Calculated properties

## β-Si3N4(0001) with 6.0 NH2 and 6.0 NH per nm², N atom (in a molecule with no bond to the surface; bonded to 2 C and Zr; accepting an H bond from N; one of 3 alike) of intact adsorbed ZrCp(NMe2)3, coverage 0.67 per nm²
PBEsol ΔSCF on r²SCAN+rVV10 geometries results
remark: its lab check passed, but had no case like this
EB(N 1s) (adsorbate-free surface E_vac = 0, calibrated to one experimental line): 402.40 eV
N 1s binding energy shift relative to the substrate peak: 1.85 eV